Simulation summary

With PBE, we obtain for InO$_{2}$PZn$_{2}$ in I4/mmm, #139 a ΔE$_{f}$ of -0.76 eV/atom.